DFT results

When a Zn atom (neighbours O at 1.93, 2.00 and 2.01 Å; H at 1.69 and 2.09 Å; nearest metal Ga at 3.11 Å; 1.69 Å from the defect) at an O vacancy holding two H (charge 0; as two H on metals; the missing O was bonded to 2 Ga and 1 Zn; nearest metals Ga at 1.8 Å, Zn at 1.9 Å, Ga at 2.2 Å, Zn at 3.2 Å and Ga at 3.2 Å) in amorphous Ga-Zn mixed oxide with a molar Ga-to-Zn ratio of 1:1 is calculated with LAK on r2SCAN geometries (remark: such values missed their lab check; a learned potential made the glass), the quadrupole coupling C_Q of ⁶⁷Zn is -11.3 MHz and the field-gradient asymmetry η is 0.21. When Al3Ni in Pnma (stoichiometric crystal) is calculated with PBEsol + transition-state theory with r2SCAN vibrations (remark: the same calculation in r2SCAN missed its lab check on diffusion in compounds; leaves out a mechanism that could be faster; a lower path may exist), the Arrhenius activation energy at 300 °C of the net-transport (not tracer) diffusivity of Ni (along c) is 2.50 eV, the log10 of the net-transport (not tracer) diffusivity of Ni in cm²/s at 100 °C (along c) is -34.6, the log10 of the net-transport (not tracer) diffusivity of Ni in cm²/s at 300 °C (along c) is -22.8 and the log10 of the net-transport (not tracer) diffusivity of Ni in cm²/s at 400 °C (along c) is -19.5. We ran ωB97M-V//ωB97X-D3(BJ) on the vapor-phase conversion of CuCl into CuH(NH<sub>2</sub>)Cl via NH<sub>3</sub> oxidative addition (remark: this method missed its lab check on transition metals' reaction enthalpies; a species has a lower, rearranged form; a species is a high-lying triplet, not what would really form) and found that its reaction enthalpy at 298 K is 211.4 kJ/mol, its Gibbs energy of reaction at 100 °C and 1 bar is 249.3 kJ/mol, its Gibbs energy of reaction at 200 °C and 1 bar is 259.4 kJ/mol, its Gibbs energy of reaction at 300 °C and 1 bar is 269.3 kJ/mol and its Gibbs energy of reaction at 400 °C and 1 bar is 278.9 kJ/mol. When the gas-phase reaction BMe3(PMe3) → BMe3 + PMe3 is calculated with a collision-limit estimate on r2SCAN-D4//PBE0-D3(BJ) (remark: not checked against measurements; at the collision or kT/h limit), the log10 of an upper bound on the high-pressure rate constant in s⁻¹ (400 °C) is 13.1. When the reaction 5 Al(C2H5)3(g) + TiCl4(g) → TiAl(s) + 4 Al(C2H5)2Cl(g) + 7/2 C2H4(g) + 7/2 C2H6(g) is calculated with rev-vdW-DF2 (remark: this method missed its lab check, putting depositions too far uphill), the electronic reaction energy is -0.40 eV, the reaction free energy with each gas at 1 bar (200 °C) is -3.62 eV, the reaction free energy with each gas at 1 bar (300 °C) is -4.27 eV and the reaction free energy with each gas at 1 bar (400 °C) is -4.89 eV. When Ag at the Σ9 (221)[1-10] symmetric tilt grain boundary in bcc Mo (one solute atom per 0.89 nm²) is calculated with RPBE (remark: the same calculation in r2SCAN missed its lab check), the segregation energy from a substitutional site in bulk Mo (negative if bound) (most stable site) is -1.01 eV. When the reaction COOH* → CO* + OH* on Si-terminated C54-TiSi2(111) is calculated with optB88-vdW//rev-vdW-DF2 (remark: the same calculation in rev-vdW-DF2 missed its lab check), the activation barrier from the adsorbed reactant is 0.60 eV. When one NH3 molecule in amorphous hydrogenated silicon carbide (a-SiC:H) containing 42 at.% hydrogen (Si<sub>40</sub>C<sub>44</sub>H<sub>60</sub> model) (at one cell's bottleneck, in a ring of 9 Si and 9 C atoms, centred 1.63 Å from the nearest atom of the undisturbed glass, closest contact H to H 1.81 Å, at the transition state) is calculated with r2SCAN+rVV10 (remark: the glass is a bond-switching model), the harmonic wavenumber of the guest with the glass held still (highest mode) is 3560 cm-1, the harmonic wavenumber of the guest with the glass held still (2nd highest mode) is 3500 cm-1, the harmonic wavenumber of the guest with the glass held still (3rd highest mode) is 3400 cm-1, the harmonic wavenumber of the guest with the glass held still (4th highest mode) is 1640 cm-1, the harmonic wavenumber of the guest with the glass held still (5th highest mode) is 1610 cm-1 and the harmonic wavenumber of the guest with the glass held still (6th highest mode) is 1290 cm-1. When the gas-phase dissociative ionization e⁻ + SiMeCl3 → SiMeCl2 + Cl⁺ + 2 e⁻ is calculated with CCSD(T)//ωB97X-D3(BJ) (remark: not checked against measurements), the thermochemical threshold energy at 0 K is 17.70 eV. We ran HSE06-D3(BJ)//r2SCAN+rVV10 on a neutral Al atom on Ge's site in clean germanium (001) surface with a 2×1 reconstruction (surface cell area 1.28 nm²) (remark: r2SCAN+rVV10 missed its lab check; may include the trapping of the dopant's carrier) and found that its segregation energy from the ninth atomic layer to the top atomic layer (negative if favourable) is -0.44 eV, its segregation energy from the ninth atomic layer to the second atomic layer (negative if favourable) is -0.07 eV, its segregation energy from the ninth atomic layer to the third atomic layer (between the dimer rows) (negative if favourable) is -0.20 eV, its segregation energy from the ninth atomic layer to the third atomic layer (under a dimer row) (negative if favourable) is -0.08 eV, its segregation energy from the ninth atomic layer to the fourth atomic layer (between the dimer rows) (negative if favourable) is -0.10 eV and its segregation energy from the ninth atomic layer to the fourth atomic layer (under a dimer row) (negative if favourable) is 0.02 eV. When AlF<sub>3</sub>(a) → AlF<sub>2</sub>(a) + F(a) on the Al-terminated (110) face of Al<sub>3</sub>Ti is calculated with RPBE//rev-vdW-DF2, the activation barrier from the adsorbed reactant is 0.63 eV and the energy of the transition state relative to the gas-phase reactant is -0.95 eV. We ran r2SCAN meta-GGA on an O atom (bonded to 2 In and 2 Zn; 3.47 Å from the defect) at an O vacancy (charge +2; the missing O was bonded to 1 In, 1 Ga and 1 Zn; nearest metals Ga at 2.1 Å, In at 2.5 Å, Zn at 2.5 Å, In at 3.3 Å and Ga at 3.4 Å) in amorphous InGaZnO4 of low density (4.75 g/cm³) (remark: such values missed their lab check; a learned potential made the glass) and found that its quadrupole coupling C_Q of ¹⁷O is 2.47 MHz and its field-gradient asymmetry η is 0.38. When H<sub>2</sub>S adsorbed on the clean Ir(111) surface (adsorbed without dissociation, 0.98/nm²) is calculated with RPA@PBEsol//r2SCAN+rVV10 (remark: this method missed its lab check; at best metastable, as a reacted form is lower in r2SCAN+rVV10), the adsorption energy (negative if bound) is -0.93 eV. When B-substituted wurtzite Ga<sub>0.75</sub>Sc<sub>0.25</sub>N (12.5% cation-site substitution) (stress-free, one Ga<sub>30</sub>Sc<sub>12</sub>B<sub>6</sub>N<sub>48</sub> SQS, most favourable unconstrained ferroelectric reversal path identified in a cell of 48 f.u.) is calculated with r2SCAN+rVV10 (remark: not checked against measurements), the switching barrier is 64.3 meV per formula unit. When the gas-phase reaction AsH2(NHMe) → AsH + MeNH2 is calculated with transition-state theory on PBE0-D3(BJ) (remark: not checked against measurements; the products need a change of spin), the log10 of the high-pressure rate constant in s⁻¹ (200 °C) is -7.0, the log10 of the high-pressure rate constant in s⁻¹ (300 °C) is -3.4 and the log10 of the high-pressure rate constant in s⁻¹ (400 °C) is -0.9. We ran scalar-relativistic r2SCAN on the P + Sn system (two neutral atoms in free space) (spin-polarized (unrestricted), lowest state found) and found that its net number of unpaired spins (0.25 Å apart) is 1, its net number of unpaired spins (0.3 Å apart) is 1, its net number of unpaired spins (0.35 Å apart) is 1, its net number of unpaired spins (0.4 Å apart) is 3, its net number of unpaired spins (0.45 Å apart) is 1 and its net number of unpaired spins (0.5 Å apart) is 1. When V3B2 in P4/mbm is calculated with HSE06 hybrid DFT (remark: not checked against measurements; this method has a lower state, which isn't used), the product ρλ of resistivity and mean free path (constant mean free path, along a) is 19.7 ×10⁻¹⁶ Ω m², the product ρλ of resistivity and mean free path (constant mean free path, along c) is 10.5 ×10⁻¹⁶ Ω m² and the product ρλ of resistivity and mean free path (constant mean free path, averaged over directions) is 15.3 ×10⁻¹⁶ Ω m². We ran HSE06 hybrid DFT on Cl_i defect in amorphous In-Zn oxide, cation ratio In:Zn = 1:3 (at a site where it rests at charge -1 as a chloride ion, with Cl bonded to Zn at 2.42 Å, Zn at 2.48 Å, Zn at 2.49 Å, Zn at 2.65 Å, Fermi level at the conduction band minimum, against ½Cl2) (remark: a learned potential made the glass; not checked against measurements; one site in one model) and found that its formation energy (charge -1) is -0.11 eV. We ran DFT (PBEsol) on Mo_6 cluster on graphene (minimum-energy configuration found, non-reacted with the surface) (remark: the same calculation in r2SCAN+rVV10 missed its lab check; the program warned about an electronic state) and found that its energy to detach one atom as an isolated adatom is 5.06 eV. We ran DFT (PBEsol) on an ordered substitutional alloy with Ga occupying 1/4 of the In sites in indium phosphide in F-43m (cell formula In<sub>3</sub>GaP<sub>4</sub>, SG P-43m, charge 0, shear plane (111), shear direction [11-2], other σ<sub>ij</sub> = 0) and found that its true shear stress (at 21% shear strain) is 3.88 GPa, its true shear stress (at 24.5% shear strain) is 4.14 GPa, its true shear stress (at 28% shear strain) is 4.31 GPa, its true shear stress (at 31.5% shear strain) is 4.36 GPa, its true shear stress (at 35% shear strain) is 4.31 GPa and its true shear stress (at 38.5% shear strain) is 4.13 GPa. When aluminum-site chromium (Cr<sub>Al</sub>) in alpha-alumina in R-3c (each chemical potential set to the energy per atom of the pure element) is calculated with rev-vdW-DF2 with HSE06 band edges (remark: not checked against measurements), the formation energy with Fermi level in mid gap is 3.00 eV and the most stable charge with Fermi level in mid gap is 0.00 e. When one CH4 molecule in B/P co-doped amorphous silica (3 B and 2 P per 14 Si, Si<sub>28</sub>B<sub>6</sub>P<sub>4</sub>O<sub>75</sub> supercell) (migration saddle point at a single cell's bottleneck, within a ring of 4 Si, 1 B, 2 P and 7 O, nearest atom of the unperturbed glass 1.94 Å from the center, H–O the shortest contact at 2.14 Å) is calculated with r2SCAN+rVV10 (remark: the glass is a bond-switching model), the harmonic wavenumber of the guest with the glass held still (7th highest mode) is 1390 cm-1, the harmonic wavenumber of the guest with the glass held still (8th highest mode) is 1350 cm-1, the harmonic wavenumber of the guest with the glass held still (9th highest mode) is 1330 cm-1, the harmonic wavenumber of the guest with the glass held still (10th highest mode) is 640 cm-1, the harmonic wavenumber of the guest with the glass held still (11th highest mode) is 490 cm-1 and the harmonic wavenumber of the guest with the glass held still (12th highest mode) is 410 cm-1. When monoclinic ZrO<sub>2</sub> (P21/c) with compensating vacancies on 3.12% of the O sites and 12.5 cat.% Al successively filling adjacent cation planes perpendicular to the b axis of the polar phase (fully relaxed Zr<sub>28</sub>Al<sub>4</sub>O<sub>62</sub> supercell) is calculated with r2SCAN meta-GGA (remark: not checked against measurements; the monoclinic phase is strongly distorted), the mean optical permittivity is 4.58. We ran transition-state theory on optB88-vdW//r2SCAN+rVV10 on the reaction F* + BuSH → SBu* + HF (BuSH = butanethiol) on TiN(111), with a full layer of F in the places of the next N (0.93 nm² cell, gas at 10 Pa) (remark: not checked against measurements) and found that its Arrhenius activation energy of desorption of the gaseous product (250 °C) is 0.25 eV and its log10 of the rate constant of desorption of the gaseous product in s⁻¹ (250 °C) is 12.3. When orthorhombic Pca2_1 Hf<sub>0.5</sub>Zr<sub>0.5</sub>O<sub>2</sub> with La and Sc on 3.12% and 3.12% of the cation sites and compensating V_O on 1.56% of the O sites (fully relaxed, one Hf<sub>15</sub>Zr<sub>15</sub>LaScO<sub>63</sub> SQS, uniform switching through the tetragonal P4_2/nmc structure) is calculated with r2SCAN+rVV10 (remark: this method missed its lab check; the tetragonal structure is distorted; real films switch at far lower fields), the intrinsic coercive field from the path's steepest slope (forward) is 16.1 MV/cm and the intrinsic coercive field from the path's steepest slope (backward) is 10.6 MV/cm. We ran HSE06 ΔSCF on r2SCAN+rVV10 geometries on a surface Hf atom (bonded to 5 O, and to O of the adsorbate; 3.1 Å below the adsorbate-free surface's top heavy atom) beside reacted CO2 (turned into CHO3 (with OH from the slab, on Hf)) on amorphous HfO2 with 6.7 OH per nm² (coverage 0.84 per nm²) (remark: its lab check passed, but had no case like this; one small patch, and a learned potential made the glass; other products may be lower; less sure for a transition metal in a compound) and found that its core-level Hf 4f7/2 binding-energy shift (relative to the substrate's own line) is 0.53 eV. We ran rev-vdW-DF2 on MeSO3H adsorbed on Ru(0001), with a quarter layer of O in hcp hollows (2×2) (adsorbed without dissociation, 0.99/nm²) (remark: not checked against measurements; at best metastable, as a reacted form is lower in r2SCAN+rVV10) and found that its adsorption energy (negative if bound) is -1.18 eV. When an interstitial titanium atom (Ti<sub>i</sub>) in beta-silicon nitride in P6<sub>3</sub>/m (q = +1, S = 3/2, approximately S<sub>6</sub> symmetry) is calculated with r2SCAN on HSE06 geometries, the net spin on all the N atoms is 0.39 electrons, the net spin on all the Si atoms is 0.26 electrons and the net spin on all the Ti atoms is 2.35 electrons. When tetragonal P42/nmc ZrO<sub>2</sub> with Ba and Ta substituting 3.12% and 6.25% of the cations, respectively (zero stress, one Zr<sub>29</sub>Ta<sub>2</sub>BaO<sub>64</sub> special quasirandom structure (SQS)) is calculated with r2SCAN+rVV10 (remark: not checked against measurements), the Hill bulk modulus is 136 GPa and the Hill shear modulus is 41 GPa. We ran ωB97M-V/C-PCM//B3LYP-D4 on Nb–O hydrolysis (cluster: NbO(OH)2-ONbO(OH)2, model for: Nb2O5, reagent and solvent: water) (microsolvated by 3 additional waters, hydrolysis in pure water) (remark: this method missed its lab check; the metal has fewer neighbors than in many solids, so may react far more easily than its film; the metal may hold too few waters; ωB97M-V's barriers on metals are below measured ones; forms with a further bridge, which can be much lower, were left out) and found that its Gibbs energy barrier at 25 °C (largest rise from the reactants or any minimum reached first) is 62.9 kJ/mol and its log10 of the Eyring rate per bond in s⁻¹ (25 °C, in pure water) is 1.8. We ran ωB97M-V//ωB97X-D3(BJ) on gaseous Ir(CO)3(NO) (name: tricarbonyl(nitrosyl)iridium) (remark: not checked against measurements; far from the other functionals) and found that its adiabatic ionization energy is 7.80 eV. When the reaction SiH3CH3(g) → SiH2CH3* + H* (dissociative adsorption) at the two atoms of one dimer (bare Ge and bare Ge) on clean Si(001)-(2×1) surface with Ge as the topmost atomic layer (surface cell area 2.36 nm²) is calculated with r2SCAN+rVV10 (remark: this method missed its lab check on barriers), the activation barrier (from the adsorbed state) is 0.61 eV, the transition-state energy (relative to the separated reactants) is 0.09 eV, the reverse barrier is 1.76 eV and the overall barrier (largest rise from any state to a later one) is 0.61 eV.